DFT results

Sc₂S (space group No. 186), Se_{S}, 1 in 8 by r2SCAN => substitution energy 0.8 eV
Sc₃CoCu₂ (space group No. 123) by LDA => magnetic moment 0.0 μB/atom
Sn₄S₄Se₃Te (space group No. 8) by r2SCAN+D3(BJ)-ATM+SOC => calculated widest gap near the Fermi level 0.232 eV, calculated gap between filled and empty levels 0.232 eV
Zr₂Br₅Cl (space group No. 38), Nb_{Zr}, 1 in 8 by vdW-DF3-opt1 => calculated gap between filled and empty levels 0.000 eV